Q: What does hybrid DFT (HSE06) give for a substitutional Ba impurity at the Al site (Ba_Al) in wurtzite AlN (charge -1) (remark: from a small supercell, whose images affect the defect strongly)?
A: The nearest-neighbor Ba–N distance (3 N atoms) is 2.35 angstrom, the Ba–N bond-stretching force constant (3 nearest N neighbours) is 9.1 eV/Å², the Ba–N distance (4th nearest N atom) is 2.46 angstrom and the k_stretch(Ba–N) for the 4th nearest N is 6.8 eV/Å².